Within rev-vdW-DF2//r2SCAN+rVV10, the etch step (*O)SiF3 + SF4(g) → *OSF3 + SiF4(g) (SF4 breaking the last Si-O back bond; once the site has reacted with 2 HF) on α-cristobalite SiO<sub>2</sub>(101) slab terminated by 4.9 single Si–OH groups per nm² of surface (1.63 nm² cell) (remark: r2SCAN+rVV10 missed its lab check on barriers) is found to have an activation energy from the adsorbed state of 0.96 eV, a ΔE<sub>TS</sub> vs. isolated reactants of 0.49 eV and a reverse barrier from the adsorbed products of 0.55 eV.

Within rev-vdW-DF2//r2SCAN+rVV10, the reaction Si2H6(g) + H* → Si2H5* + H2(g) (exchange with a surface group; the molecule's Si atom gives one of its own H atoms to the leaving group, and takes the surface's) at a surface Si atom that is rebonded to a step on H-covered Si(001)-2×1 with rebonded SB steps (4.73 nm² cell) (remark: not checked against measurements) is found to have an activation energy from the adsorbed state of 2.06 eV, an energy of the transition state above the separated reactants of 1.66 eV, a reverse barrier from the adsorbed products of 2.08 eV and an effective energy barrier including the desorption step (largest climb from any state to any later state) of 2.06 eV.